When BHOH_ads on molybdenum (321) is calculated with RPBE//rev-vdW-DF2 (remark: the same calculation in rev-vdW-DF2 missed its lab check), the formation energy E_f with respect to gaseous BH₃, H₂O and H₂ is -2.55 eV.
We ran DFT-r2SCAN on V_O near the nitrided SiO₂/polar-face 4H-SiC interface (3.0 Å into the amorphous SiO2 from interface 1, the Si face, (0001), of 4H-SiC against nitrided SiO2, at a site bonded to 2 Si, Fermi level at the VBM of 4H-SiC, against O2 molecules) (remark: one site in one model; not checked against measurements) and found that its ΔEf, charge state +1 is 4.59 eV and its ΔEf, charge state 0 is 4.75 eV.
We ran DFT-r2SCAN on an O vacancy near the interface of SiO2 on the polar faces of GaN (2.5 Å into the amorphous SiO2 from interface 1, the Ga face, (0001), of GaN against SiO2, at a site bonded to 2 Si, Fermi level at the VBM of GaN, against O2 molecules) (remark: one site in one model; a lower state of another sort isn't counted; the defect moves or rebonds away from this site; a charge may be bound only by the small cell; not checked against measurements) and found that its ΔEf, charge state +2 is 3.21 eV.
We ran optB88-vdW//rev-vdW-DF2 on CH₃N(C)CHCN(CH₂)CH₃_ads on cobalt (0001) (remark: the same calculation in rev-vdW-DF2 missed its lab check) and found that its formation energy E_f with respect to gaseous CH₄, NH₃ and H₂ is 6.69 eV.